Computed values

4H-silicon carbide, defect pair of C-site N and Si-site Ti, 4H polytype, charge 0, spin 1/2, on the hexagonal site of C and the quasi-cubic site of Si, about Cs symmetry, nucleus: Si with 4 C at 1.85 to 1.91 Å, 3.22 Å from the atom with the most spin; HSE06; net spin on the atom (in its Voronoi cell): 0.012 electrons; net s spin on the atom (in its PAW sphere): 0.004 electrons; net p spin on the atom (in its PAW sphere): 0.004 electrons; net d spin on the atom (in its PAW sphere): 0.001 electrons
A-lanthana, defect pair of O-site F and an O-site vacancy, charge -2, spin 3/2, on the O site with 6 La at a mean 2.73 Å and the O site with 4 La at a mean 2.39 Å, about Cs symmetry, nucleus: La with 6 O at 2.31 to 2.73 Å and 1 F at 2.96 Å, 3.83 Å from the atom with the most spin; r2SCAN on HSE06 geometries (remark: the ground state is unsure); net spin on the atom (in its Voronoi cell): 0.172 electrons
C-type yttria, Y-site Ni, charge 0, spin 1/2, on the Y site with 6 O at a mean 2.28 Å, about Ci symmetry, nucleus: Ni with 4 O at 2.00 Å, part of the defect and with the most spin; HSE06; net spin on the atom (in its Voronoi cell): 1.123 electrons; net s spin on the atom (in its PAW sphere): 0.013 electrons; net p spin on the atom (in its PAW sphere): 0.005 electrons; net d spin on the atom (in its PAW sphere): 1.088 electrons
zinc-blende gallium(III) arsenide in No. 216, interstitial Ta, charge +1, spin 1, about C3v symmetry, nucleus: Ta with 4 Ga at 2.52 to 2.70 Å and 6 As at 2.83 to 2.89 Å, part of the defect and with the most spin; DD-PBE0 on HSE06 geometries; net spin on the atom (in its Voronoi cell): 1.157 electrons
monoclinic hafnia, O-site Se, charge -1, spin 1/2, on the O site with 3 Hf at a mean 2.08 Å, about C1 symmetry, nucleus: Hf with 7 O at 2.05 to 2.24 Å, 3.48 Å from the atom with the most spin; PBEsol on HSE06 geometries; net spin on the atom (in its Voronoi cell): 0.017 electrons
diamond cubic Si in Fd-3m, Ga on Si's site next to interstitial Mn, charge +1, spin 5/2, about C3v symmetry, nucleus: Mn with 1 Ga at 2.47 Å and 9 Si at 2.52 to 2.82 Å, part of the defect and with the most spin; PBEsol on HSE06 geometries; net spin on the atom (in its Voronoi cell): 3.446 electrons
3C-gallium(III) phosphide, Ga-site Cr, charge 0, spin 3/2, about C3v symmetry, nucleus: Ga with 4 P at 2.36 to 2.38 Å, 3.83 Å from the atom with the most spin, mean of 6 alike; HSE06; net spin on the atom (in its Voronoi cell): 0.005 electrons; net s spin on the atom (in its PAW sphere): 0.004 electrons; net p spin on the atom (in its PAW sphere): 0.005 electrons; net d spin on the atom (in its PAW sphere): -0.003 electrons
ordered Hf₀.₅Zr₀.₅O₂ in No. 7, defect pair of Zr-site Y and an O-site vacancy, polar orthorhombic phase, Hf and Zr in alternate (001) planes, charge +2, spin 1/2, on the O site with 1 Hf and 2 Zr at a mean 2.11 Å, about C1 symmetry, nucleus: Y with 7 O at 2.18 to 2.79 Å, part of the defect, 2.35 Å from the atom with the most spin; PBEsol on HSE06 geometries; net spin on the atom (in its Voronoi cell): 0.000 electrons